Computed values

* triclinic Al$_2$Ge$_5$O$_{13}$ (space group P$\bar{1}$): G0W0 with the Bethe-Salpeter equation (from r²SCAN) calculated optical gap E$_{opt}$ from G_0W_0 plus the Bethe-Salpeter equation 4.67 eV, lowest direct exciton energy (G0W0+BSE) 4.67 eV, calculated excitonic binding energy entering the optical bandgap 0.37 eV
* tetragonal Ac$_2$SbN (space group P4/nmm): r²SCAN+rVV10 enthalpy of formation -1.5 eV per atom
* triclinic Zn$_4$Ti$_3$Ge$_3$O$_{16}$ (space group P1): r2SCAN formation energy with respect to competing phases 45 meV/atom
* Ni2PtGa3 (space group Cmmm), element: He: the filling of voids (a learned potential's choice of filling) moles of He atoms taken up per mole of host formula units 2
* monoclinic NaGdZn6Ni12O32 (space group Cm): r²SCAN+U volume per atom 10 A^3/atom
* trigonal Yb$_2$C (space group P$\bar{3}$m1), face: (0 0 1): r2SCAN average surface energy γ$_{avg}$ of the Wulff particle 0.73 J/m², relative area of the most exposed facet family in the Wulff construction 31 %, flatness of the minimum-surface-energy crystal shape 1.69, elongation ratio of the Wulff shape 1, E$_{form}$ (5 nm NP) 0.035 eV per atom, proportion of the equilibrium crystal habit covered by {0001} faces 29 %
* cubic TiIrSi (space group F$\bar{4}$3m), (1 1 0) face: r2SCAN γ$_{surf}$ 1.8 J/m²
* tetragonal In$_4$Se$_5$S (space group I$\bar{4}$m2): HSE06 calculated band gap 1.1 eV
* tetragonal CuMg$_8$Zn$_6$AlTe$_{16}$ (space group I$\bar{4}$2m): HSE06 calculated band gap 2.2 eV
* orthorhombic PbI$_2$ (plumbous iodide) (space group Cccm), carriers: holes: HSE06 with spin-orbit coupling where it matters, at 300 K hole density-of-states effective mass (HSE06) 0.73 mₑ
* tetragonal Ag$_2$ZnSnS$_4$ (AZTS) (space group I$\bar{4}$): r2SCAN incompressibility 62 GPa
* triclinic BiAuO$_2$ (space group P$\bar{1}$): r2SCAN volume per atom 19 A^3/atom
* rhombohedral BaSrPd (space group R3m): r²SCAN+rVV10 interlayer slip barrier per unit area 1.95 meV Å⁻², sliding energy barrier (higher value if there are two interlayer gaps) 1.95 meV Å⁻²
* tetragonal Mg$_3$CdSc$_8$Se$_{16}$ (space group P$\bar{4}$m2): r²SCAN+rVV10 enthalpy of formation -1.8 eV per atom
* cubic Ti$_3$AlN (space group Pm$\bar{3}$m): r2SCAN G 28 GPa, E-modulus 81 GPa
* Li8Ti18N27 (space group P-31m): r2SCAN enthalpy of formation -1.6 eV per atom
* trigonal BaLa$_{12}$Mn$_3$Al$_4$S$_{28}$ (space group P3): HSE06 calculated band gap 2.9 eV
* ZnAl6As4Se4 (space group I-42m): r²SCAN+rVV10 G 35 GPa, E-modulus 88 GPa
* TaPt10Cu4 (space group I4/m): r2SCAN G 78 GPa, E-modulus 212 GPa
* Fe2PdCu (space group P4mm): r2SCAN magnetic moment 1.6 μB/atom
* orthorhombic W$_2$P (space group Pnma): r2SCAN volume per atom 15 A^3/atom
* orthorhombic KNaNb$_2$Te$_4$ (space group Pnnm): r²SCAN+rVV10 ρ 5.91 g/cm3, formation energy with respect to competing phases 47 meV/atom, atomisation energy per atom 3.97 eV per atom
* hexagonal La$_3$ZnAlSeS$_6$ (space group P6$_3$): G0W0 from r²SCAN calculated E$_g$ (G0W0) 2.95 eV
* orthorhombic Ca$_2$PtSi$_3$ (space group Fmmm), (0 1 2) face: r2SCAN WF 3.9 eV
* hexagonal Er$_2$RhSi$_3$ (space group P6$_3$/mmc), (0001) face: r²SCAN+rVV10 γ$_{surf}$ 2.1 J/m²
* monoclinic Ac$_6$Zn$_4$O$_{13}$ (space group Cm): r²SCAN+U magnetic moment 0.0 μB/atom
* orthorhombic CdIn$_2$GeN$_4$ (space group Pmn2$_1$): HSE06 calculated E$_g$^dir 1.40 eV, calculated E$_{gap}$ with SO coupling 1.40 eV
* Ra2InPaO6 (space group Fm-3m), K on Ra's site: the study of a defect (r²SCAN, against HSE06's band edges) E$_{form}$ (mid-gap Fermi level, growth conditions favoring the defect) -0.56 eV
* tetragonal KTi2W3In2 (space group #129): r²SCAN+rVV10 volume per atom 25 A^3/atom
* rhombohedral CaSnN2 (space group #166), Al(Sn): r²SCAN+rVV10, against HSE06's band edges E$_A$ − E$_V$ for Al 0.36 eV, deepest defect level measured from the nearest band edge 0.36 eV
* hexagonal NaAl$_2$O$_2$N (space group P6$_3$/mmc): r2SCAN G 125 GPa, E-modulus 303 GPa
* hexagonal Sc$_3$InN$_2$ (space group P6$_3$/mmc), (10$\bar{1}$2) face: r2SCAN γ$_{surf}$ 1.5 J/m²